Within PBE+D3(BJ), a two-dimensional (2D) nanosheet of ordered GaTe₀.₅Se₀.₅ (two layers, turned 180°, Te over Ga) is found to have a bilayer E_bind per unit area of 0.297 J/m2.